{"formula": "B3N", "sg": "P-4m2", "xc": "DFT (r2SCAN)", "formation energy [eV/atom]": -0.36}
{"formula": "TlNp2S6", "sg": "Immm", "xc": "DFT (r2SCAN)", "density [g/cm³]": 6.37, "energy above competing phases [meV/atom]": -1, "cohesive energy [eV/atom]": 4.54, "states at Fermi level [per eV per atom]": 0.51}
{"formula": "Mg(CN)2", "sg": "P-43m", "xc": "hybrid DFT (HSE06)", "calculated least direct gap [eV]": 8.20}
{"formula": "PbHgSiSe4", "sg": "I-4", "xc": "DFT-PBE", "density [g/cm³]": 6.42, "energy above competing phases [meV/atom]": 47, "cohesive energy [eV/atom]": 2.97}
{"formula": "β-NaFeO2-type magnesium tin nitride", "xc": "r2SCAN+rVV10", "hole mass in the heaviest direction [mₑ]": 2.94, "holes' distance to the next band at their edge [eV]": 0.10, "electrons' least distance to the next band, among the states near their edge [eV]": 2.47, "holes' least distance to the next band, among the states near their edge [eV]": 0.02}
{"formula": "Th2IrN2", "sg": "I4/mmm", "xc": "DFT-PBEsol", "formation energy [eV/atom]": -1.45}
{"formula": "ZnGeAs2", "sg": "Pna21", "xc": "r2SCAN+rVV10", "density [g/cm³]": 5.37, "energy above competing phases [meV/atom]": 12, "cohesive energy [eV/atom]": 3.17, "experiment": "ZnGeAs2 (chalcopyrite, I-42d): density 5.32 g/cm³"}
{"formula": "Li5Bi6", "sg": "Immm", "xc": "r2SCAN+rVV10", "formation energy [eV/atom]": -0.34}